Ag5SbO5 (space group No. 12)
functional: r2SCAN meta-GGA
avg. Bader charge (Ag): 0.57 e
avg. Bader charge (Sb): 3.03 e
avg. Bader charge (O): -1.18 e

platinum tetrafluoride (space group No. 19)
functional: r2SCAN meta-GGA
avg. Bader charge (Pt): 2.05 e
avg. Bader charge (F): -0.51 e

Ba3PdSb2 (space group No. 62)
functional: r2SCAN+rVV10
avg. Bader charge (Ba): 1.23 e
avg. Bader charge (Pd): -0.78 e
avg. Bader charge (Sb): -1.46 e

Y2SiTe (space group No. 166)
functional: r2SCAN+rVV10
avg. Bader charge (Y): 1.73 e
avg. Bader charge (Si): -2.08 e
avg. Bader charge (Te): -1.38 e

IrPd2Zn3 (space group No. 123)
functional: r2SCAN meta-GGA
avg. Bader charge (Ir): -0.73 e
avg. Bader charge (Pd): -0.43 e
avg. Bader charge (Zn): 0.53 e

La2ScPt3Ge4 (space group No. 115)
functional: r2SCAN meta-GGA
avg. Bader charge (La): 1.62 e
avg. Bader charge (Sc): 1.55 e
avg. Bader charge (Pt): -1.32 e
avg. Bader charge (Ge): -0.21 e

RbAg2F7 (space group No. 15)
functional: r2SCAN meta-GGA
avg. Bader charge (Rb): 0.94 e
avg. Bader charge (Ag): 1.54 e
avg. Bader charge (F): -0.57 e

LaAsOSe2 (space group No. 129)
functional: r2SCAN+rVV10
avg. Bader charge (La): 2.03 e
avg. Bader charge (As): 0.63 e
avg. Bader charge (O): -1.33 e
avg. Bader charge (Se): -0.66 e

Cu2MnSnSe3S (space group No. 8)
functional: r2SCAN meta-GGA
avg. Bader charge (Cu): 0.46 e
avg. Bader charge (Mn): 1.13 e
avg. Bader charge (Sn): 1.29 e
avg. Bader charge (Se): -0.79 e
avg. Bader charge (S): -0.95 e

K2W2O7 (space group P21/c)
functional: r2SCAN meta-GGA
avg. Bader charge (K): 0.89 e
avg. Bader charge (W): 3.10 e
avg. Bader charge (O): -1.14 e

C6H4N2O7U (space group No. 19)
functional: r2SCAN+rVV10
avg. Bader charge (U): 3.10 e
avg. Bader charge (C): 0.99 e
avg. Bader charge (O): -1.15 e
avg. Bader charge (N): -1.29 e
avg. Bader charge (H): 0.40 e

C32H20Cl4F6N4NiS2 (space group P-1)
functional: r2SCAN+rVV10
avg. Bader charge (N): -1.43 e
avg. Bader charge (H): 0.12 e
avg. Bader charge (Ni): 0.76 e
avg. Bader charge (C): 0.21 e
avg. Bader charge (S): 0.47 e
avg. Bader charge (Cl): -0.25 e

Li10PbSi2O10 (space group No. 12)
functional: r2SCAN meta-GGA
avg. Bader charge (Li): 0.89 e
avg. Bader charge (Pb): 1.17 e
avg. Bader charge (Si): 3.30 e
avg. Bader charge (O): -1.67 e

C13H11Cl3O2S4Zn (space group P-1)
functional: r2SCAN+rVV10
avg. Bader charge (Zn): 1.11 e
avg. Bader charge (H): 0.09 e
avg. Bader charge (C): 0.04 e
avg. Bader charge (O): -1.24 e
avg. Bader charge (S): 0.10 e
avg. Bader charge (Cl): -0.20 e

Fe3Pd2Pt2 (space group C2/m)
functional: r2SCAN meta-GGA
avg. Bader charge (Fe): 0.67 e
avg. Bader charge (Pd): -0.20 e
avg. Bader charge (Pt): -0.80 e

ZnCoFe4O8 (space group No. 160)
functional: r2SCAN+U
avg. Bader charge (Zn): 1.37 e
avg. Bader charge (Co): 1.37 e
avg. Bader charge (Fe): 1.89 e
avg. Bader charge (O): -1.29 e

K4LaAc3Se8 (space group No. 166)
functional: r2SCAN+rVV10
avg. Bader charge (K): 0.81 e
avg. Bader charge (La): 1.87 e
avg. Bader charge (Ac): 2.00 e
avg. Bader charge (Se): -1.39 e

ScWB4 (space group No. 71)
functional: r2SCAN meta-GGA
avg. Bader charge (Sc): 1.55 e
avg. Bader charge (W): 1.08 e
avg. Bader charge (B): -0.66 e

Sc3Se (space group Pnma)
functional: r2SCAN meta-GGA
avg. Bader charge (Sc): 0.70 e
avg. Bader charge (Se): -1.82 e

Pd8AuAl2 (space group No. 12)
functional: r2SCAN meta-GGA
avg. Bader charge (Pd): -0.46 e
avg. Bader charge (Au): -0.21 e
avg. Bader charge (Al): 1.96 e

CuAuF4 (space group P-1)
functional: r2SCAN meta-GGA
avg. Bader charge (Cu): 1.41 e
avg. Bader charge (Au): 1.18 e
avg. Bader charge (F): -0.65 e

Ca2Os2I (space group No. 194)
functional: r2SCAN+rVV10
avg. Bader charge (Ca): 1.43 e
avg. Bader charge (Os): -0.99 e
avg. Bader charge (I): -0.87 e

rocksalt manganese(II) telluride
functional: r2SCAN+rVV10
avg. Bader charge (Mn): 1.02 e
avg. Bader charge (Te): -1.02 e

V4Mo2Cr3 (space group P-3m1)
functional: r2SCAN meta-GGA
avg. Bader charge (V): 0.54 e
avg. Bader charge (Mo): -0.85 e
avg. Bader charge (Cr): -0.16 e

Sc2Pd3Ag4 (space group C2/m)
functional: r2SCAN meta-GGA
avg. Bader charge (Sc): 1.64 e
avg. Bader charge (Pd): -0.68 e
avg. Bader charge (Ag): -0.30 e

BaAg6Sn2 (space group P4/mmm)
functional: r2SCAN meta-GGA
avg. Bader charge (Ba): 1.29 e
avg. Bader charge (Ag): -0.14 e
avg. Bader charge (Sn): -0.24 e

Ti2Pd3Sb (space group C2/m)
functional: r2SCAN meta-GGA
avg. Bader charge (Ti): 1.35 e
avg. Bader charge (Pd): -0.83 e
avg. Bader charge (Sb): -0.20 e

Rb2CuAgH4 (space group No. 70)
functional: r2SCAN meta-GGA
avg. Bader charge (Rb): 0.79 e
avg. Bader charge (Cu): 0.21 e
avg. Bader charge (Ag): 0.01 e
avg. Bader charge (H): -0.45 e

Zr2PdZn (space group No. 139)
functional: r2SCAN meta-GGA
avg. Bader charge (Zr): 1.14 e
avg. Bader charge (Pd): -1.49 e
avg. Bader charge (Zn): -0.80 e

Ni3Fe2Sb(PO4)6 (space group No. 146)
functional: r2SCAN+U
avg. Bader charge (Ni): 1.50 e
avg. Bader charge (Fe): 2.04 e
avg. Bader charge (Sb): 3.23 e
avg. Bader charge (P): 3.89 e
avg. Bader charge (O): -1.46 e

La3Ni2RhSn3 (space group No. 189)
functional: r2SCAN meta-GGA
avg. Bader charge (La): 1.34 e
avg. Bader charge (Ni): -0.91 e
avg. Bader charge (Rh): -1.06 e
avg. Bader charge (Sn): -0.38 e

Ba5ScS6 (space group No. 12)
functional: r2SCAN+rVV10
avg. Bader charge (Ba): 1.38 e
avg. Bader charge (Sc): 1.86 e
avg. Bader charge (S): -1.46 e